compound	symmetry	system	theory	result
CdGaSbSe	R3m	Ag substituting for Cd, 14.3% Ag	r²SCAN	a-axis length 4.292 Å; c 21.50 Å; average nearest-neighbor distance at the 4-coordinate dopant site 2.670 Å; atomic volume change ΔΩ/Ω0 -0.919 %
Mg2Cd2Se3Te	Cm	Cu substituting for Cd (next to 4 Se), 1 in 8	r²SCAN	a-axis length 14.41 Å; b lattice parameter 4.274 Å; c 7.531 Å; average nearest-neighbor distance at the 4-coordinate dopant site 2.472 Å; atomic volume change ΔΩ/Ω0 -2.005 %